First-principles data

Task: estimate the r2SCAN+rVV10 result for the reaction O-SiH2Me* + H2O → O-SiHMe(OH)* + H2 (co-reactant's ligand exchange; following O-H* + SiH3Me → O-SiH2Me* + H2; the grafted Si is bonded to one O of the surface) on non-crystalline SiO2 bearing 4.1 surface OH groups per nm² (in-plane supercell area of 1.45 nm²) (remark: one patch of a glass that a learned potential made).
Answer: saddle-point distance R(Si···O) of the bond formed in the reaction 1.79 Å, saddle-point distance R(H···O) of the bond formed in the reaction 1.43 Å, H···H distance at the TS (bond formation) 1.03 Å, transition-state O-H bond length, shorter of the two bonds broken 1.05 Å, interatomic O-H distance at the TS for the longer of two bonds that break 1.19 Å and saddle-point distance R(Si···H) of the bond broken in the reaction 1.74 Å

Task: estimate the r2SCAN+rVV10 result for the etch step (*Si)3SiBr + MeOH(g) → (*Si)3Si(OCH3) + HBr(g) (MeOH replacing Br) on Si(111) with a monolayer of Br (one on each outermost Si atom) (simulation cell of 1.15 nm²).
Answer: Si-O distance at the transition state (a bond that the reaction forms) 1.84 Å, Br-H distance at the transition state (a bond that the reaction forms) 1.94 Å, oxygen–hydrogen separation in the transition state for the bond that breaks 1.03 Å and silicon–bromine separation in the transition state for the bond that breaks 2.95 Å

Task: estimate the r2SCAN+rVV10 result for the etch step (*N)Si(OH)3 + H2O(g) → *NH + Si(OH)4(g) (H2O breaking the last Si-N back bond; once the site has reacted with 2 H2O) on β-Si3N4(0001) with 6.0 OH and 6.0 NH per nm² (1.50 nm² cell) (remark: the reference surface relaxed to a lower form; the surface is metastable, as it has a lower form).
Answer: Si-O distance at the transition state (a bond that the reaction forms) 1.83 Å, N-H distance at the transition state (a bond that the reaction forms) 1.23 Å, oxygen–hydrogen separation in the transition state for the bond that breaks 1.31 Å, silicon–nitrogen separation in the transition state for the bond that breaks 1.96 Å and ν_imag(TS) (lower bound) 867 cm^-1